Computed values

Calculations on zinc-blende cadmium selenide (under 4 GPa) with DFT-PBEsol yield an isotropic shear modulus μ (Hill approximation) of 12.50 GPa, an isotropic Young's modulus in the Voigt–Reuss–Hill (VRH) scheme of 35.41 GPa, an elastic constant C11 of 78.85 GPa, an elastic constant C12 of 65.85 GPa and an elastic constant C44 of 19.34 GPa. In the lab, CdSe (F-43m) shows a Young's modulus of 53 GPa (film, on GaSb (211)B substrate, nanoindentation). In the lab, CdSe (P63mc) at ambient pressure shows a shear modulus of 15.3 GPa.
Calculations on cubic Zr3InN4 (Pm-3m, no. 221) with DFT-PBE yield an E_form of -1.11 eV per atom.
With HSE06@PBE, we obtain for rhombohedral MgZnSe2 (R-3m, no. 166) (uniaxially strained by -3.6% along [0001]) a theoretical energy gap of 1.03 eV.
Calculations on cubic CrW (Pm-3m, no. 221) with DFT-PBE yield a density of states N(E) averaged over approximately E_F ± 0.4 eV of 0.563 states/eV per atom and a ΔE_mix vs. Im-3m Cr and Im-3m W of 22.71 meV atom⁻¹.